{"formula": "bare monoclinic HfO2(-111)", "case": "intact adsorbed SiH4, coverage 0.76 per nm²", "xc": "r2SCAN on r2SCAN+rVV10 geometries", "remark": "at best metastable, as a reacted form is lower", "adsorption-induced vacuum level shift ΔE_vac (relative to the surface without adsorbate) [eV]": 0.29}
{"formula": "hydroxylated α-cristobalite SiO₂(101) (single silanols, 4.9 OH/nm²)", "case": "intact adsorbed Sb(OEt)3, coverage 0.61 × 10¹⁴ cm⁻²", "xc": "r2SCAN on r2SCAN+rVV10 geometries", "adsorption-induced vacuum level shift ΔE_vac (relative to the surface without adsorbate) [eV]": -0.38}
{"formula": "clean GaN(10-10)", "case": "reacted SiH4 (split into SiH3 (on N) and H (on Ga)), coverage 1.01 × 10¹⁴ cm⁻²", "xc": "r2SCAN on r2SCAN+rVV10 geometries", "remark": "other products may be lower", "adsorption-induced vacuum level shift ΔE_vac (relative to the surface without adsorbate) [eV]": -0.11}
{"formula": "bare Si(111), with adatoms and rest atoms (2×2)", "case": "reacted HCl (split into Cl (on Si) and H (on Si)), coverage 0.65 × 10¹⁴ cm⁻²", "xc": "r2SCAN on r2SCAN+rVV10 geometries", "remark": "the real surface's full reconstruction is left out; other products may be lower", "adsorption-induced vacuum level shift ΔE_vac (relative to the surface without adsorbate) [eV]": 0.11}
{"formula": "amorphous Si₂N₂O surface bearing 1.7 NH₂, 3.4 OH and 3.4 NH nm⁻²", "case": "reacted MeSO3H (split into CH3O3S (with no bond to the surface) and H (on N)), coverage 0.85 × 10¹⁴ cm⁻²", "xc": "r2SCAN on r2SCAN+rVV10 geometries", "remark": "one small patch, and a learned potential made the glass; the surface is metastable, as it has a lower form; other products may be lower", "adsorption-induced vacuum level shift ΔE_vac (relative to the surface without adsorbate) [eV]": 0.33}
{"formula": "bare AlN(10-10)", "case": "adsorbed product of the step ZnEt2 → ZnEt* + Et*, coverage 1.08 per nm²", "xc": "r2SCAN on r2SCAN+rVV10 geometries", "remark": "the product may have lower forms", "adsorption-induced vacuum level shift ΔE_vac (relative to the surface without adsorbate) [eV]": -0.43}
{"formula": "hydroxylated monoclinic ZrO2(-111), with 4.5 bridging OH per nm²", "case": "adsorbed product of the step O-H* + GaMe3 → O-GaMe2* + CH4, coverage 0.75 per nm²", "xc": "r2SCAN on r2SCAN+rVV10 geometries", "remark": "the product may have lower forms", "adsorption-induced vacuum level shift ΔE_vac (relative to the surface without adsorbate) [eV]": 0.18}
{"formula": "clean In₀.₅Ga₀.₅As(110)", "case": "reacted SiCl4 (split into Cl3Si (on As) and Cl (on Ga)), coverage 0.69 × 10¹⁴ cm⁻²", "xc": "r2SCAN on r2SCAN+rVV10 geometries", "remark": "the alloy is an ordered stand-in; other products may be lower", "adsorption-induced vacuum level shift ΔE_vac (relative to the surface without adsorbate) [eV]": 0.22}
{"formula": "clean MgO(100)", "case": "intact adsorbed SiH3(NMe2), coverage 0.71 × 10¹⁴ cm⁻²", "xc": "r2SCAN on r2SCAN+rVV10 geometries", "adsorption-induced vacuum level shift ΔE_vac (relative to the surface without adsorbate) [eV]": 0.21}
{"formula": "clean Ge(100)-p(2×2) surface with asymmetric dimers", "case": "intact adsorbed HNMe2, coverage 0.78 × 10¹⁴ cm⁻²", "xc": "r2SCAN on r2SCAN+rVV10 geometries", "adsorption-induced vacuum level shift ΔE_vac (relative to the surface without adsorbate) [eV]": -0.84}
{"formula": "clean GaAs(110)", "case": "intact adsorbed Sn(NMe2)4, coverage 0.74 × 10¹⁴ cm⁻²", "xc": "r2SCAN on r2SCAN+rVV10 geometries", "remark": "partly dissociated, with a bond stretched by over 18%", "adsorption-induced vacuum level shift ΔE_vac (relative to the surface without adsorbate) [eV]": -0.98}
{"formula": "bare β-Si3N4(0001)", "case": "intact adsorbed Hf(NEtMe)4, coverage 0.67 per nm²", "xc": "r2SCAN on r2SCAN+rVV10 geometries", "remark": "the surface is metastable, as it has a lower form; partly dissociated, with a bond stretched by over 18%", "adsorption-induced vacuum level shift ΔE_vac (relative to the surface without adsorbate) [eV]": -1.40}
{"formula": "hydroxyl-terminated beta-Ga₂O₃ (010) surface carrying 5.8 OH/nm² at terminal sites and 5.8 OH/nm² at bridging sites", "case": "adsorbed product of the step O-GaMe2* → O-Ga(CH2)* + CH4 (earlier: GaMe3 binds at O-H and loses Me as CH4), coverage 0.73 × 10¹⁴ cm⁻²", "xc": "r2SCAN on r2SCAN+rVV10 geometries", "remark": "the product may have lower forms", "adsorption-induced vacuum level shift ΔE_vac (relative to the surface without adsorbate) [eV]": -0.33}